First-principles data

crystal	symmetry	case	observed	functional	remark	electron effective mass m* [m_0]
Al4B2N4AsP	Cm	on the lattice of Ga4B2N4AsP	-	DFT-LDA	-	0.32
CF4	Cmc21, #36	1 GPa	-	r2SCAN+D3(BJ)	-	0.66
R-Nb2O5	C2/m	+2% biaxial strain in the (010) plane, other dimensions held	unstrained Nb2O5 (phase not stated): electron mass = 3 m_e (density-of-states)	r2SCAN meta-GGA	-	0.74
Be4Mg2SeTe5	Cm, #8	2 GPa	-	r2SCAN meta-GGA	doubtful	0.37
Nb2SbO7F	Cmmm	-	-	DFT-LDA	-	0.33
Sn2Cd4Se3Te3	Cm, #8	-	-	HSE06 hybrid DFT	-	0.36
KTlI2	R-3m, #166	8 GPa	-	vdW-DF-cx	-	0.87
SbInF6	R-3, #148	-2.25% (0001) biaxial strain, out-of-plane dimension fixed	-	DFT (PBEsol)	doubtful	0.63
Si2H6O2S	Cmcm, #63	-	-	optB88-vdW	-	0.99
K4Sn4As2SbP	Cm, #8	in the K4Pb4As2SbP lattice	-	r2SCAN meta-GGA	-	0.45
ScInN2	P3m1, #156	[0001] axis strained uniaxially by -1.2%	-	r2SCAN meta-GGA	-	0.22
Pb2Cd2SSe3	Cm, #8	4.5 GPa	-	WC	doubtful	0.19
KInC2O6	R-3	-	-	HSE06 hybrid DFT	doubtful	0.89
Mg2CuInSe4	I-4, #82	6 GPa	-	HSE06 hybrid DFT	-	0.18
Rb3Cl2Br	P-3m1	-	-	WC	-	0.40
Sc2S2Se	R3m, #160	-	-	r2SCAN+D3(BJ)	-	0.65
hexagonal SrNiO3	P63/mmc, #194	+0.8% isotropic strain within the (11-20) plane	-	HSE06 hybrid DFT	doubtful	1.28
Ti2HgBr4	C2/m, #12	-	-	TM	doubtful: the gap is so narrow that the bands may be inverted	1.44
ScGe3O6H3	R3m, #160	3 GPa	-	DFT (PBEsol)	-	0.70
K4CdAsP	R3m, #160	-	-	SCAN	-	0.27
Pb4Hg2SeTe5	Cm, #8	-	-	DFT (PBEsol)	doubtful: the gap is so narrow that the bands may be inverted	0.17
La2Si2O7	C2/m	-	-	DFT-LDA	-	0.59
Cd3Zn5S4Se4	P3m1, #156	-	-	GLLB-SC	-	0.14
CaMg2CdTe3Se	P1, #1	-	-	DFT (PBEsol)	-	0.30